First-principles data

[r²SCAN+DMFT at 600 K, paramagnetic] Ruddlesden-Popper Sr₃Mn₂O₇: DMFT instantaneous local magnetic moment = 3.09 μ_B, long-time local moment from DMFT = 2.89 μ_B, band gap of the paramagnetic state from DMFT = 2.0 eV
[r²SCAN] beta-NaGaO₂: rigidity modulus = 35 GPa, elastic modulus = 91 GPa